Computed values

Q: What does DFT-r2SCAN give for Cd10GdLiO8S4 in P1, no. 1?
A: The shear modulus of elasticity is 16 GPa and the Young's modulus of elasticity is 43 GPa.

Q: What does r2SCAN+U give for WTeO6 in R-3?
A: The shear modulus of elasticity is 110 GPa and the Young's modulus of elasticity is 228 GPa.

Task: estimate the DFT-r2SCAN result for Al3Zr3Mg in P-6m2, no. 187.
Answer: shear modulus of elasticity 66 GPa and Young's modulus of elasticity 162 GPa

Q: What does r2SCAN+rVV10 give for SnRhMgLi in F-43m, no. 216?
A: The shear modulus of elasticity is 49 GPa and the Young's modulus of elasticity is 126 GPa.

Task: estimate the r2SCAN+rVV10 result for RbGaTe2 in C2/c.
Answer: shear modulus of elasticity 8 GPa and Young's modulus of elasticity 20 GPa

Q: What does r2SCAN+rVV10 give for Ti3S4 in P-3m1, no. 164?
A: The shear modulus of elasticity is 41 GPa and the Young's modulus of elasticity is 100 GPa.

Q: What does DFT-r2SCAN give for Pd4Ni in I4/mmm, no. 139?
A: The shear modulus of elasticity is 67 GPa and the Young's modulus of elasticity is 179 GPa.

Task: estimate the DFT-r2SCAN result for NaSrAg in Cmcm.
Answer: shear modulus of elasticity 9 GPa and Young's modulus of elasticity 23 GPa

Q: What does DFT-r2SCAN give for LaYTeO6 in P212121?
A: The shear modulus of elasticity is 55 GPa and the Young's modulus of elasticity is 145 GPa.

Task: estimate the DFT-r2SCAN result for Al2W5B4 in Immm, no. 71.
Answer: shear modulus of elasticity 177 GPa and Young's modulus of elasticity 440 GPa

Q: What does r2SCAN+U give for KCoO2 in P63/mmc?
A: The shear modulus of elasticity is 91 GPa and the Young's modulus of elasticity is 227 GPa.

Task: estimate the r2SCAN+rVV10 result for EuMg3B8F32 in C2/m, no. 12.
Answer: shear modulus of elasticity 20 GPa and Young's modulus of elasticity 49 GPa